Computed values

(101) surface of α-cristobalite SiO2 with a single-silanol density of 4.9 nm⁻², C atom (in a molecule with no bond to the surface; bonded to 2 H, N and C; one of 8 alike) of intact adsorbed Hf(NEt2)4, adsorbed at a surface density of 0.61 × 10¹⁴ per cm² | HSE06 ΔSCF on r2SCAN+rVV10 geometries (remark: its lab check passed, but had no case like this; at best metastable, as a reacted form is lower) | core-level C 1s binding energy (from the vacuum level of the adsorbate-free surface, calibrated to one measured line): 291.05 eV